Computed values

Compound  Space group  Case  Method  Result
Fe6Co  -  (11-20)-oriented slab, roughly 10 Å in thickness, corresponding to a {321} face of the cubic parent  PBEsol  lattice parameter a 2.422 angstrom; length of lattice vector b 6.093 angstrom; average distance from each atom to its closest neighbor 2.380 angstrom; z_max − z_min of the atomic positions 9.529 angstrom
Ta2Nb  I4/mmm  -  r2SCAN  lattice parameter a 3.305 angstrom; lattice constant c 9.906 angstrom
Sr2H2BrI  P4mm  Cl incorporated on the I sublattice (Cl_I), 1 of 8 replaced  r2SCAN  lattice parameter a 4.231 angstrom; lattice constant c 8.090 angstrom; mean distance between the dopant and its 18 nearest neighbours 3.769 angstrom; lattice volume change on a per-atom basis -0.770 %
BiInS3  Pnma  As incorporated on the Bi sublattice (As_Bi), 1 of 8 replaced  r2SCAN  lattice parameter a 9.444 angstrom; length of lattice vector b 3.911 angstrom; lattice constant c 13.30 angstrom; mean distance between the dopant and its 6 nearest neighbours 2.803 angstrom; lattice volume change on a per-atom basis 0.114 %
Hf3RhPd2Al3  P-62m  -  r2SCAN  lattice parameter a 7.076 angstrom; lattice constant c 3.567 angstrom; crystallographic density D_x 10.01 g/cm^3; average distance from each atom to its closest neighbor 2.654 angstrom; minimum interatomic distance 2.530 angstrom
CsTcCl6  R-3m  Ba incorporated on the Cs sublattice (Ba_Cs), 1 of 4 replaced  r2SCAN  lattice parameter a 6.637 angstrom; lattice constant c 18.19 angstrom; mean distance between the dopant and its 12 nearest neighbours 3.668 angstrom; lattice volume change on a per-atom basis -3.384 %
BaMg6Zn4  P-6m2  -  r2SCAN  lattice parameter a 7.832 angstrom; lattice constant c 4.517 angstrom; crystallographic density D_x 3.769 g/cm^3; average distance from each atom to its closest neighbor 2.838 angstrom; average distance between Ba and its 18 nearest neighbours 3.741 angstrom
MgCd2SSe2  Cmc21  -  HSE06  lattice parameter a 12.75 angstrom; length of lattice vector b 7.331 angstrom; lattice constant c 6.881 angstrom
PtNi3B2  Fmm2  -  r2SCAN  lattice parameter a 4.425 angstrom; length of lattice vector b 7.168 angstrom; lattice constant c 7.226 angstrom; crystallographic density D_x 11.38 g/cm^3; average distance from each atom to its closest neighbor 2.152 angstrom; average distance between Pt and its 15 nearest neighbours 2.547 angstrom
Mo3VSe7Te  P3m1  -  rVV10  lattice parameter a 3.392 angstrom; lattice constant c 26.29 angstrom
WPtNi  I4mm  -  r2SCAN  lattice parameter a 2.723 angstrom; lattice constant c 11.17 angstrom; crystallographic density D_x 17.54 g/cm^3; average distance from each atom to its closest neighbor 2.617 angstrom; minimum interatomic distance 2.586 angstrom
BaPt2Cd4  P42/mnm  Ag substituting for Cd, 1 in 16  r2SCAN  lattice parameter a 8.444 angstrom; lattice constant c 4.434 angstrom; mean distance between the dopant and its 9 nearest neighbours 2.954 angstrom; lattice volume change on a per-atom basis -0.396 %
chalcopyrite silver gallium ditelluride  -  Nb incorporated on the Ag sublattice (Nb_Ag), 12.5% Nb-doped  r2SCAN  lattice parameter a 6.335 angstrom; lattice constant c 12.31 angstrom; mean distance between the dopant and its 4 nearest neighbours 2.690 angstrom; lattice volume change on a per-atom basis 0.751 %
Mn3Fe2Si3  P63/mcm  Bi substituting for Si, 16.7% Bi  r2SCAN  lattice parameter a 7.174 angstrom; lattice constant c 4.777 angstrom; mean distance between the dopant and its 11 nearest neighbours 2.769 angstrom; lattice volume change on a per-atom basis 10.37 %
BaSi4O9  P-6c2  Ru incorporated on the Si sublattice (Ru_Si) (4-fold site), 1 of 8 replaced  HSE06  lattice parameter a 6.495 angstrom; lattice constant c 9.449 angstrom; mean distance between the dopant and its 4 nearest neighbours 1.879 angstrom; lattice volume change on a per-atom basis 2.434 %
HfTi6SiC4  P-6m2  -  r2SCAN  lattice parameter a 3.073 angstrom; lattice constant c 18.82 angstrom
Ca3MnN3  Cmcm  -  r2SCAN  lattice parameter a 8.338 angstrom; length of lattice vector b 10.19 angstrom; lattice constant c 5.011 angstrom
Ti4Co2Al5  P2/m  -  r2SCAN  lattice parameter a 6.811 angstrom; length of lattice vector b 2.948 angstrom; lattice constant c 8.370 angstrom; crystallographic density D_x 4.402 g/cm^3; average distance from each atom to its closest neighbor 2.493 angstrom; lattice angle β of the conventional cell 94.54 deg
MoRh5Ga4  P4/mmm  -  r2SCAN  lattice parameter a 2.900 angstrom; lattice constant c 16.30 angstrom; crystallographic density D_x 10.77 g/cm^3; average distance from each atom to its closest neighbor 2.600 angstrom; minimum interatomic distance 2.582 angstrom
A15 V3Co  -  Pd incorporated on the Co sublattice (Pd_Co), 1 of 8 replaced  r2SCAN  lattice parameter a 4.637 angstrom; mean distance between the dopant and its 12 nearest neighbours 2.647 angstrom; lattice volume change on a per-atom basis 1.404 %
AZTS  I-42m  Cd incorporated on the Ag sublattice (Cd_Ag), 1 of 8 replaced  r2SCAN  lattice parameter a 5.551 angstrom; lattice constant c 12.06 angstrom; mean distance between the dopant and its 4 nearest neighbours 2.550 angstrom; lattice volume change on a per-atom basis 1.367 %
ordered CdS0.4Se0.6  Cm  Mg incorporated on the Cd sublattice (Mg_Cd) (site 4 of 5), 1 of 15 replaced  r2SCAN  lattice parameter a 7.365 angstrom; length of lattice vector b 4.252 angstrom; lattice constant c 17.57 angstrom; mean distance between the dopant and its 4 nearest neighbours 2.520 angstrom; lattice volume change on a per-atom basis -0.660 %
4Hb-tantalum(IV) selenide  -  Y incorporated on the Ta sublattice (Y_Ta) (site 2 of 2), 1 of 12 replaced  r2SCAN+rVV10  lattice parameter a 3.520 angstrom; lattice constant c 25.23 angstrom; mean distance between the dopant and its 6 nearest neighbours 2.786 angstrom; lattice volume change on a per-atom basis 2.755 %
ScTaRuIr  F-43m  Mo substituting for Ta, 1 in 8  r2SCAN  lattice parameter a 6.352 angstrom; mean distance between the dopant and its 8 nearest neighbours 2.826 angstrom; lattice volume change on a per-atom basis -0.297 %
TiCu2  Fd-3m  -  r2SCAN  lattice parameter a 6.867 angstrom
Mg2SiO4  Cmc21  Y substituting for Mg (4-fold site), 1 in 12  r2SCAN  lattice parameter a 2.825 angstrom; length of lattice vector b 9.564 angstrom; lattice constant c 9.449 angstrom; mean distance between the dopant and its 4 nearest neighbours 2.235 angstrom; lattice volume change on a per-atom basis 5.175 %
Ba2PtPd3Ga4  C222  -  PBEsol  lattice parameter a 6.296 angstrom; length of lattice vector b 6.303 angstrom; lattice constant c 10.35 angstrom
La2RhIn8  Cmmm  Hg incorporated on the In sublattice (Hg_In) (site 1 of 3), 1 of 24 replaced  r2SCAN  lattice parameter a 6.661 angstrom; length of lattice vector b 6.691 angstrom; lattice constant c 12.42 angstrom; mean distance between the dopant and its 12 nearest neighbours 3.367 angstrom; lattice volume change on a per-atom basis -0.143 %
tantalum tetratelluride  C2/c  Al incorporated on the Ta sublattice (Al_Ta), 1 of 6 replaced  PBEsol  lattice parameter a 9.234 angstrom; length of lattice vector b 9.195 angstrom; lattice constant c 6.855 angstrom; mean distance between the dopant and its 8 nearest neighbours 2.908 angstrom; lattice volume change on a per-atom basis 1.183 %
Mo4Al3  I4/mmm  W incorporated on the Mo sublattice (W_Mo) (next to 6 Al and 8 Mo), 1 of 20 replaced  r2SCAN  lattice parameter a 3.234 angstrom; lattice constant c 20.48 angstrom; mean distance between the dopant and its 14 nearest neighbours 2.888 angstrom; lattice volume change on a per-atom basis 0.039 %
MgCdHg2Te4  P4mm  -  r2SCAN  lattice parameter a 4.196 angstrom; lattice constant c 12.98 angstrom; crystallographic density D_x 7.617 g/cm^3; average distance from each atom to its closest neighbor 2.964 angstrom; average distance between Te and its 6 nearest neighbours 3.062 angstrom
MgZrPtPd  F-43m  In incorporated on the Mg sublattice (In_Mg), 1 of 8 replaced  r2SCAN  lattice parameter a 6.522 angstrom; mean distance between the dopant and its 8 nearest neighbours 2.868 angstrom; lattice volume change on a per-atom basis 0.495 %